DFT-PBEsol gives WRu2Zn [P4/mmm] (on the lattice of WCo2Zn) a mean density of states in a window of roughly ±0.2 eV centred on EF of 0.883 states/eV per atom and an avg. Fermi velocity vF of 5.211 10⁵ m/s.
BEEF-vdW gives stannite copper cadmium tin selenide [I4̄2m] (ε = -3% along [100], all other strain components zero) an E_strain of 4.951 meV per atom and an axial stress under uniaxial loading (tensile positive) of -1.991 GPa.
SevenNet-l3i5 (machine-learned potential) gives monoclinic Pb₂Zr₃O₈ [C2/m] a min. optical phonon freq. at Γ (imag. as negative) of 62.93 cm-1.
hybrid DFT (HSE06) predicts that Cd2SnGeAs4 [C2] has a calculated band gap of 0.3 eV.